Computed values

compound  system  theory  remark  stable charge state with the Fermi level at the VBM of monoclinic HfO2 [e]  stable charge state at EF = E_CBM of monoclinic HfO2 [e]
O vacancy with 2 N in place of 2 O beside it near the interface of monoclinic HfO2(001) on amorphous SiO2  0.2 Å into the monoclinic HfO2 from interface 1  DFT-HSE06  one site in one model; shallow levels aren't counted; involves a charge at which two N have bonded as N2 or its anion; the defect moves or rebonds away from this site; includes a wider rearrangement of the stack; its depth differs with its charge  6  -2